neutral Fe atom interacting with a neutral Ba atom in vacuum, lowest state found, E$_{int}$/V$_{nn}$, with V$_{nn}$ the nuclear repulsion energy / scalar-relativistic r2SCAN (remark: not checked against measurements) / screening function (2.2 Å apart): -9.67e-05
an isolated pair of neutral F and Re atoms, lowest electronic state found, the interaction energy over the bare nuclei's repulsion / scalar-relativistic r2SCAN (remark: not checked against measurements) / screening function (0.5 Å apart): 0.0506 / screening function (0.6 Å apart): 0.0328 / screening function (0.7 Å apart): 0.0211
an isolated pair of neutral Ge and Ir atoms, lowest electronic state found, the interaction energy over the bare nuclei's repulsion / scalar-relativistic r2SCAN (remark: not checked against measurements) / screening function (0.35 Å apart): 0.0837 / screening function (0.4 Å apart): 0.0653 / screening function (0.45 Å apart): 0.0518 / screening function (0.5 Å apart): 0.0413 / screening function (0.6 Å apart): 0.0259 / screening function (0.7 Å apart): 0.0166
neutral Rh atom interacting with a neutral Tl atom in vacuum, lowest state found, E$_{int}$/V$_{nn}$, with V$_{nn}$ the nuclear repulsion energy / scalar-relativistic r2SCAN (remark: not checked against measurements; lacks spin-orbit coupling, which matters here) / screening function (1.8 Å apart): 0.000244 / screening function (2 Å apart): 4.8e-05 / screening function (2.2 Å apart): -4.89e-05 / screening function (2.4 Å apart): -9.42e-05
neutral Al atom interacting with a neutral Cs atom in vacuum, lowest state found, E$_{int}$/V$_{nn}$, with V$_{nn}$ the nuclear repulsion energy / scalar-relativistic r2SCAN (remark: not checked against measurements) / screening function (2 Å apart): 0.000861 / screening function (2.2 Å apart): 0.000422 / screening function (2.4 Å apart): 0.000151 / screening function (2.6 Å apart): -1.88e-05 / screening function (2.8 Å apart): -0.000124
an isolated pair of neutral W and Pb atoms, lowest electronic state found, the interaction energy over the bare nuclei's repulsion / scalar-relativistic r2SCAN (remark: not checked against measurements) / screening function (1 Å apart): 0.00400 / screening function (1.1 Å apart): 0.00283
an isolated pair of neutral As and Te atoms, lowest electronic state found, the interaction energy over the bare nuclei's repulsion / scalar-relativistic r2SCAN (remark: not checked against measurements; the basis may hold a barely bound electron too tightly) / screening function (0.4 Å apart): 0.0789
neutral C atom interacting with a neutral Ta atom in vacuum, lowest state found, E$_{int}$/V$_{nn}$, with V$_{nn}$ the nuclear repulsion energy / scalar-relativistic r2SCAN (remark: not checked against measurements) / screening function (0.5 Å apart): 0.0527 / screening function (0.6 Å apart): 0.0351 / screening function (0.7 Å apart): 0.0233